Calculated properties

* (110) facet of α-PdCl2, reaction Pd* + TMEDA(g) → Pd(TMEDA)* (TMEDA = tetramethylethylenediamine) at a top Pd atom (originally bonded to 4 Cl), surface unit cell of 1.55 nm²: HSE06-D3(BJ)//r2SCAN+rVV10 (remark: not checked against measurements) reaction energy of the ligand's uptake -1.29 eV
* single aluminum atom on the (0001) face of ruthenium: r2SCAN+rVV10 (remark: this method missed its lab check on metal adatoms) adsorption energy from the free atom (negative if bound) -4.505 eV
* La3Os in #62, crystal structure from r2SCAN, cell edges c, a, b in order of increasing length: PBEsol + Boltzmann transport with a constant mean free path (remark: not checked against measurements) transverse orbital magnetoresistance Δρ/ρ (averaged over three axes, with field times mean free path at 100 T nm) 7.1 %, transverse orbital magnetoresistance Δρ/ρ (averaged over three axes, with field times mean free path at 1000 T nm) 120 %, longitudinal orbital magnetoresistance Δρ/ρ (averaged over three axes, with field times mean free path at 100 T nm) 3.6 %, longitudinal orbital magnetoresistance Δρ/ρ (averaged over three axes, with field times mean free path at 1000 T nm) 39 %
* bare NiAl(110), surface Ni atom (bonded to 6 Al and 3 Ni, and to C of the adsorbate; level with the adsorbate-free surface's top heavy atom) beside intact adsorbed acetone, coverage 1.08 per nm²: r2SCAN on r2SCAN+rVV10 geometries Bader charge of Ni (ground state) -1.17 e, Bader charge of Ni (with the core hole, counting its charge) -0.62 e
* solution-phase reaction H2O + B(OH)2(OB(OH)2) → B(OH)3 + B(OH)3 (solvent: water), un-ionized molecules at 1 M in pure water, without explicit solvation: ωB97M-V/C-PCM//B3LYP-D4 (remark: checked against only a few measurements) Gibbs energy of reaction at 25 °C -16.5 kJ/mol
* 4H-CSi in #186, F–vacancy defect pair (F_C–Vac_Si), 4H polytype, charge +1, spin 1, on the hexagonal site of Si and the quasi-cubic site of C, about Cs symmetry, nucleus: C with 3 Si at 1.83 Å, with the most spin, mean of 3 alike: PBEsol on HSE06 geometries isotropic ¹³C hyperfine coupling a 54.8 MHz, axial ¹³C hyperfine coupling b (A∥ = a + 2b) 20.4 MHz, net spin on the atom (in its Voronoi cell) 0.482 electrons
* La on Hf's site in a stack of monoclinic HfO2(010) between TiN(001) electrodes with 7.5 more O per nm², distance to the outermost electrode plane 3.0 Å, interface 1, in HfO2 (monoclinic), coordination 7 O, sheet density 9.4×10¹³ cm⁻²: PBEsol (remark: one site in one model; includes another atom's leaving its site) number of Bader electrons that the electrode gains from the defect -0.61, Bader charge of the La atom 2.08 e
* C15 CaPd2, r2SCAN-optimized geometry: PBEsol mean Fermi velocity 4.43 ×10⁵ m/s
* AlN(10-10), with one NH2 on each top Al and one H on each top N, reaction N-AlMe2* + N → N-AlMe(CH2)* + NH (hydrogen abstraction by a radical; following N-H* + AlMe3 → N-AlMe2* + CH4; the grafted Al is bonded to one N and one NH2 of the surface), 0.93 nm² cell: r2SCAN+rVV10 N-H distance at the transition state (a bond that the reaction forms) 1.19 Å, C-H distance at the transition state (a bond that the reaction breaks) 1.48 Å, lower bound on the transition state's imaginary frequency 1048 cm-1
* wurtzite AlN with S replacing N at the 180° domain wall on (10-10), IDB*-type inversion domain wall (zigzag), defect in the +1 charge state, areal defect density 1/93 Å⁻²: LDA on r2SCAN+rVV10 geometries (remark: not checked against measurements; uncorrected for its images' field, which can attract the wall) size of its energy difference between the two domains 0.000 eV
* fragmentation of gaseous WSF2⁺ to WSF⁺ and a neutral F atom: ωB97M-V//ωB97X-D3(BJ) (remark: not checked against measurements) dissociation energy at 0 K 5.77 eV
* HfPRu in #189, r2SCAN-optimized geometry: HSE06 + Boltzmann transport with a constant relaxation time (remark: the same calculation in r2SCAN missed its lab check on Hall coefficients for a constant mean free path; a component's sign depends on the scattering that is assumed; so anisotropic that a polycrystal's value can lie far from the mean) ordinary weak-field Hall coefficient at 295 K (negative if electron-like) (field along a) 1.75 ×10⁻¹⁰ m³/C, ordinary weak-field Hall coefficient at 295 K (negative if electron-like) (field along c) 15.0 ×10⁻¹⁰ m³/C, ordinary weak-field Hall coefficient at 295 K (negative if electron-like) (averaged over directions) 6.16 ×10⁻¹⁰ m³/C
* the 180° domain wall on (21-30) in wurtzite Zn0.667Mg0.333O, an IDB* with a kink every 2½ cells, whose step moves those kinks, one random arrangement of 216 sites: PBEsol on r2SCAN+rVV10 geometries (remark: not checked against measurements) wall energy 172 mJ/m²
* Si(111):H (one H per top-layer Si), reaction Si-H* + AlMe3 → Si-AlMe2* + CH4 (ligand exchange on a hydrogen-ended surface), 1.15 nm² surface cell: r2SCAN+rVV10 H-C distance at the transition state (a bond that the reaction forms) 1.59 Å, Al-Si distance at the transition state (a bond that the reaction forms) 2.77 Å, Si-H distance at the transition state (a bond that the reaction breaks) 1.83 Å, Al-C distance at the transition state (a bond that the reaction breaks) 2.10 Å, lower bound on the transition state's imaginary frequency 1050 cm-1
* heavily doped β-Ga2O3 (C2/m) in which Si occupies 2.5% of the Ga positions (N_Si = 9.5×10²⁰ cm⁻³), neutral dopant in a periodic supercell, site coordinated by 4 O, undoped r2SCAN lattice parameters, without SOC: HSE06 on r2SCAN geometries (remark: this method missed its lab check) Fermi level above the valence band edge 5.104 eV, rise of the absorption edge 0.968 eV, optical effective mass of the electrons 0.406 m_e, unscreened plasma energy 1.80 eV
* Ru single atom on pristine GaS monolayer, free-standing: RPBE on r2SCAN+rVV10 geometries (remark: not checked against measurements; a trap on the path costs more to leave; the highest hop lies on one face, not in the crossing) barrier to pass through the sheet from where it lands 0.10 eV
* NNb2 in #162, vacancy-assisted Cu migration, substituting for Nb, as a complex with a vacant Nb site: RPBE on r2SCAN geometries (remark: not checked against measurements; activation energies built on it missed their lab check) migration barrier (within the (001) plane) 2.69 eV, upper bound on the migration barrier (in all three dimensions) 2.99 eV, top of the highest hop in which the guest moves (above the lowest guest-vacancy pair) 2.63 eV
* Cl diffusion along the symmetrical [1-10] tilt boundary (Σ = 3, (111) boundary plane) in body-centred cubic W: RPBE (remark: the same calculation in r2SCAN missed its lab check) energy of the substitutional Cl above the most stable state of Cl there 0.16 eV, energy of the Cl interstitial or interstitialcy above the most stable state of Cl there 0.00 eV
* wurtzite GaN in P63mc, interstitial O, charge -1, spin 1/2, about Cs symmetry, nucleus: N with 4 Ga at 1.83 to 2.27 Å and 1 O at 2.10 Å, with the most spin: DD-PBE0 on HSE06 geometries (remark: this charge is never the stable one) isotropic ¹⁴N hyperfine coupling a 23.3 MHz, axial ¹⁴N hyperfine coupling b (A∥ = a + 2b) 31.5 MHz, quadrupole coupling eQVzz/h of ¹⁴N 3.04 MHz, net spin on the atom (in its Voronoi cell) 0.593 electrons
* clean Mo(110) surface, reaction Ru(EtCp)(dmpd) → C14H19Ru* + H* (by C-H scission; Ru(EtCp)(dmpd) = (2,4-dimethylpentadienyl)(ethylcyclopentadienyl)ruthenium), 1.12 nm² surface unit cell: rev-vdW-DF2//r2SCAN+rVV10 (remark: r2SCAN+rVV10 missed its lab check on barriers; a lower path may exist) transition-state energy (relative to the separated reactants) -2.81 eV
* bare Ta(110), C atom (in C8H10O2Ru; bonded to 2 H, C and Ru; one of 2 alike) of the adsorbed product of the step Ru(dmbd)(CO)3 → Ru(dmbd)(CO)2* + CO* (dmbd = 2,3-dimethylbutadiene), coverage 0.81 per nm²: PBEsol ΔSCF on r2SCAN+rVV10 geometries (remark: not checked against measurements; the product may have lower forms) core-level C 1s binding-energy shift (relative to C bonded to 2 H, C and Ru in gaseous Ru(dmbd)(CO)3, after adding the adsorbate-free surface's work function) -1.33 eV
* non-crystalline Al2SiO5, reaction Si-O + NH3 → Si-NH2 + H-O of one molecule with one Si-O bond, site-averaged over 3 representative bonds: r2SCAN+rVV10 (remark: this method missed its lab check on reaction energies; a learned potential made the glass; the search is unsure in glasses with a metal; at some sites the attacked bond doesn't fully break) reaction energy (from the free gas and the empty glass, negative if favourable) 1.21 eV
* B3-type GaN with cation-site occupancies of 8.33% Zn and 8.33% Hf, fully relaxed Ga40Zn4Hf4N48 supercell, one special quasi-random structure: PBEsol (remark: not checked against measurements) energy relative to the wurtzite phase 5.4 meV per formula unit
* dissociative electron attachment to gas-phase Hf(SH)2 yielding rearranged Hf(SH)⁻ and SH: CCSD(T)//ωB97X-D3(BJ) (remark: not checked against measurements) thermochemical threshold energy at 0 K 1.17 eV
* gas-phase reaction TaF5 + H2 → TaHF4 + HF: PBE0-D3(BJ) (remark: not checked against measurements) reaction enthalpy at 298 K 152.5 kJ/mol, reaction entropy at 298 K and 1 bar 33 J/(mol K)
* O-vacancy defect in amorphous InGaZnO4, 168-atom cell, configuration 8: DD-PBE0 + transition-state theory with r2SCAN prefactors (remark: a learned potential made the glass; not checked against measurements; corrected for the glass's own relaxation; a lower path may be missing) log10 of the defect's diffusivity in cm²/s (at 100 °C, Fermi level at the conduction band minimum, with trapping at charge 0) -28.8, log10 of the defect's diffusivity in cm²/s (at 200 °C, Fermi level at the conduction band minimum, with trapping at charge 0) -22.8, log10 of the defect's diffusivity in cm²/s (at 300 °C, Fermi level at the conduction band minimum, with trapping at charge 0) -19.0, log10 of the defect's diffusivity in cm²/s (at 400 °C, Fermi level at the conduction band minimum, with trapping at charge 0) -16.3
* wurtzite Al0.75Sc0.25N:Ti with 18.8% cation-site substitution and 6.25% of cation sites vacant for charge compensation, fully relaxed Al24Sc12Ti9N48 supercell, one special quasi-random structure: r2SCAN+rVV10 mean Born effective charge of N (perpendicular to c) -2.88 e, mean Born effective charge of N (along c) -3.14 e
* dissociation of adsorbed TaCl4 into TaCl3* and Cl* on Al-terminated Al3Ta(110): RPBE//rev-vdW-DF2 (remark: the program warned about an electronic state) activation barrier from the adsorbed reactant 0.47 eV
* elementary step RhCl(CO)2* + Zn* → Rh(CO)2* + ZnCl* on Rh(111): harmonic transition-state theory on rev-vdW-DF2 (remark: this method missed its lab check on barriers; close to its periodic image, so may depend on the cell's size; a lower path, on which other bonds change too, may exist) log10 of the forward rate constant in s⁻¹ (200 °C, per site at unit coverages) 8.2, log10 of the forward rate constant in s⁻¹ (300 °C, per site at unit coverages) 9.1, log10 of the forward rate constant in s⁻¹ (400 °C, per site at unit coverages) 9.8, log10 of the backward rate constant in s⁻¹ (300 °C, per site at unit coverages) 8.8
* cristobalite-like GeSe2 in #122, Cl dopant on a Se site: G0W0 from r2SCAN + r2SCAN+rVV10 relaxation energies (remark: a charge may not be stable; not converged with the cell's size; not checked against measurements) transition level above valence band (+1/0) 1.53 eV, transition level above valence band (0/-1) 1.47 eV
* the reaction CH3N(CH)CH2* → CH3N(CH)CH* + H* on Ni(111): harmonic transition-state theory on rev-vdW-DF2 (remark: this method missed its lab check on barriers) log10 of the forward rate constant in s⁻¹ (200 °C) 9.8, log10 of the forward rate constant in s⁻¹ (300 °C) 10.5, log10 of the forward rate constant in s⁻¹ (400 °C) 11.1, log10 of the backward rate constant in s⁻¹ (300 °C, per site at unit coverages) 7.8
* β-Si3N4(0001) surface with 6.0 NH2 and 6.0 NH groups per nm², Al atom (in C2H11AlHfN3; bonded to 2 N and 2 C) of the adsorbed product of the step Hf-N-H* + AlMe3 → Hf-N-AlMe2* + CH4 (earlier: HfCl4 binds at N-H and loses Cl as HCl, then NH3 replaces the grafted group's Cl with NH2, releasing HCl (three times)), adsorbate coverage of 0.67 per nm²: r2SCAN ΔSCF on r2SCAN+rVV10 geometries (remark: its lab check passed, but had no case like this; its calibration, in a metal, may not carry over; the product may have lower forms) core-level Al 2p3/2 binding energy (from the vacuum level of the adsorbate-free surface, calibrated to one measured line) 75.84 eV